We ran optB88-vdW on Cs2SiS3 (C2/m) and found that its mean atomic volume is 32.9 A^3/atom.

When MgZr3N4 (I4/mmm) is calculated with r2SCAN+D3(BJ)+SOC, the mean atomic volume is 11.5 A^3/atom.

We ran HISS on Rb5AgO2Te (P4/mmm) and found that its mean atomic volume is 33.9 A^3/atom.

When V2Co3Ni (Cmmm) (at p = 2.5 GPa) is calculated with PET-OMat-S (machine-learned potential), the mean atomic volume is 11.1 A^3/atom.